DFT results

Formula, Space group, System, Functional, Remark, Result, measured
intermetallic Co3Ni2Cu3Al8, Pmm2, pressure: 10 GPa, LDA, -, theoretical band gap 0.0 eV, -
RuCoNi2Si8 (ruthenium cobalt nickel silicide), P2/m, -, LAK, -, density of states within about 0.4 eV of the Fermi level 0.244 states/eV per atom, -
ordered HfS0.5Se1.5, -, 2D slab, PET-OMAD-S (machine-learned potential), -, energy of formation -1.4 eV per atom, -
CoNi3Si8 (cobalt nickel silicide), R-3m, -, PET-OMat-S (machine-learned potential), -, volume 13 Å³ per atom, -
orthorhombic palladium monosilicide, -, -, PBE, doubtful: it includes the strain energy of another functional's geometry, energy of formation -0.5 eV per atom, formation enthalpy = -57.7 kJ/mol (298 K)
MgMnTe2 (magnesium manganese telluride), P-4m2, -, MACE-MPA-0 (machine-learned potential), not the ground state, energy of formation -0.5 eV per atom, -
B2 cobalt monoaluminide, -, -, PBE, -, density of states within about 0.2 eV of the Fermi level 0.441 states/eV per atom; mean Fermi velocity 3.050 10⁵ m/s; shear modulus (Hill average) 110.7 GPa; Young's modulus (Hill average) 276.2 GPa; elastic constant C11 282.1 GPa; elastic constant C12 132.0 GPa, Young's modulus = 294 GPa (B2)
Zn3Sb2O8, C2/c, -, PBEsol, doubtful: it includes the strain energy of another functional's geometry, energy of formation -1.3 eV per atom, -
intermetallic MnFePd3Ni3, Pmm2, +1.6% [001] uniaxial strain, PBEsol, -, theoretical band gap 0.0 eV, -
cubic perovskite yttrium monoaluminate, Pm-3m, -, GW (G0W0 from PBE), -, theoretical band gap 4.6 eV, -
3C-aluminium nitride, -, -1.6% biaxial strain parallel to (110), GW (G0W0 from PBE), -, theoretical band gap 4.6 eV, "unstrained AlN (zinc blende, F-43m): band gap = 5.34 eV (indirect)"
CuIn3, C2/m, -, PBEsol, -, shortest distance from Cu to another atom 2.674 Å, -
ordered GeS0.5Se0.5, -, "2D slab, -1% in-plane biaxial strain", r²SCAN, doubtful: it relaxed to a cell whose proportions differ from the given one's by over 8%, ionization potential 5.3 eV, -
ReSTe, P-3m1, using the WSTe cell parameters, PBE+D3(BJ), -, density of states within about 0.2 eV of the Fermi level 0.702 states/eV per atom, -
PtPb3Se3Te, P4/mmm, -, LAK, doubtful: it includes the strain energy of another functional's geometry, energy of formation -0.3 eV per atom, -
Ta2NbSi6 (tantalum niobium silicide), C222, -, SevenNet-l3i5 (machine-learned potential), -, volume 15 Å³ per atom, -